DFT results

Q: What does HSE06-D3(BJ)//r2SCAN+rVV10 give for a neutral Se atom on P's site in H-covered 2×2 GaP(001) surface (1 H atom per dimer, A_cell = 1.18 nm²) (remark: r2SCAN+rVV10 missed its lab check; includes a rearrangement of the surface; its electronic state is in doubt)?
A: The segregation energy from the ninth atomic layer to the top atomic layer (a covered site) (negative if favourable) is -0.59 eV and the segregation energy from the ninth atomic layer to the top atomic layer (a threefold site next to one anion) (negative if favourable) is -1.18 eV.